Computed values

[MS0] ErTl (Pm-3m): density of states within about 0.2 eV of the Fermi level = 3.377 states/eV per atom, mean Fermi velocity = 1.235 10⁵ m/s, spin polarisation near the Fermi level = -80.16 %, largest spin moment on one atom = 2.763 μB
[r2SCAN meta-GGA] Ag2H2F5(100) (Immm, orthorhombic), 3.5-Å-thick slab: work function = 7.99 eV
[r2SCAN meta-GGA] AlPdSrBa (R3m, rhombohedral): density of states within about 0.4 eV of the Fermi level = 0.863 states/eV per atom
[optPBE-vdW] Ba3NaSbO6 (R-3c, rhombohedral), neutral Na(Ba) defect, pure-element reservoirs, 44-atom supercell (remark: doubtful: it includes the strain energy of another functional's geometry): formation energy = 4.33 eV
[DD-r2SCANH] Zn4P6N12O (I-43m, cubic): theoretical widest gap near the Fermi level = 5.530 eV, theoretical gap between filled and empty levels = 5.530 eV
[MACE-MPA-0 (machine-learned potential)] Pd3BaO4 (Pm-3n, cubic): shear modulus (Hill average) = 65.47 GPa, Young's modulus (Hill average) = 170.0 GPa, elastic constant C11 = 212.5 GPa, elastic constant C12 = 104.6 GPa, elastic constant C44 = 74.52 GPa, highest zone-centre vibration of the computed cell = 456.8 cm⁻¹
[HSE06 hybrid DFT] ZnNaP (P63/mmc, hexagonal), neutral Kr(i) defect, pure-element reservoirs, 24-atom supercell (remark: doubtful: it includes the strain energy of another functional's geometry): formation energy = 3.12 eV
[r2SCAN meta-GGA] NbTa7C8 (P2/m, monoclinic), Si(C) defect (site 4 of 4), 1 in every 16 substituted: density of states within about 0.4 eV of the Fermi level = 0.304 states/eV per atom